First-principles data

a normal Hf-O bond in the near-interface region of HfO2 on Si(001) (1.7 Å into the amorphous HfO2 from interface 1, the upper (001) face of Si against HfO2, total charge 0, reaction: among the atoms of Hf-O + H2O, a step that breaks Si-O, Hf-O and O-H and forms Si-O, Si-O and O-H) was studied in r²SCAN + harmonic transition-state theory (remark: one path at one site in one model; a more direct path may be much lower; more than one step, with one saddle converged; only H's modes are counted, with one too many at the saddle; no tunnelling; not checked against measurements), where its hydrogen/deuterium rate ratio of the forward reaction at 125 °C equals 1.3 and its hydrogen/deuterium rate ratio of the forward reaction at 400 °C equals 1.1.

a Ge-centred dangling bond with Si₂Ge back-bonds near the SiO2/Si0.5Ge0.5(001) interface with Si0.5Ge0.5 at its own relaxed lattice constant (0.5 Å into the Si0.5Ge0.5 from interface 2, total charge 0, reaction: Ge• + H2O → Ge-OH + H) was studied in r²SCAN + harmonic transition-state theory (remark: one path at one site in one model; the released atom ends up bonded, not free; only H's modes are counted; no tunnelling; not checked against measurements), where its hydrogen/deuterium rate ratio of the forward reaction at 125 °C equals 5.9, its hydrogen/deuterium rate ratio of the forward reaction at 400 °C equals 2.9, its factor by which the reverse reaction is faster with hydrogen than with deuterium at 125 °C equals 2.3 and its factor by which the reverse reaction is faster with hydrogen than with deuterium at 400 °C equals 1.8.

Within r²SCAN + harmonic transition-state theory, a regular As-As bond near the interface of Al2O3 on As-terminated In0.5Ga0.5As(001) (1.2 Å into the In0.5Ga0.5As from interface 1, the upper As-terminated (001) face of In0.5Ga0.5As against Al2O3, total charge 0, reaction: among the atoms of As-As + HCl, a step that breaks As-As and As-H and forms As-As and As-H) (remark: one path at one site in one model; a more direct path may be much lower; only H's modes are counted, with one too many at the saddle; no tunnelling; not checked against measurements) is found to have a hydrogen/deuterium rate ratio of the forward reaction at 125 °C of 2.0, a hydrogen/deuterium rate ratio of the forward reaction at 400 °C of 1.4, a factor by which the reverse reaction is faster with hydrogen than with deuterium at 125 °C of 2.0 and a factor by which the reverse reaction is faster with hydrogen than with deuterium at 400 °C of 1.4.

Within r²SCAN + harmonic transition-state theory, a dangling bond on an N atom bonded to two Si, near the Si3N4–Si(001) interface (0.0 Å into the Si from interface 2, total charge -1, reaction: N-H + H in a bond of the channel → bare N + H2) (remark: one path at one site in one model; the bonds that change differ from those named; only H's modes are counted, with one too many at the saddle; no tunnelling; not checked against measurements) is found to have a hydrogen/deuterium rate ratio of the forward reaction at 125 °C of 1.9 and a hydrogen/deuterium rate ratio of the forward reaction at 400 °C of 1.3.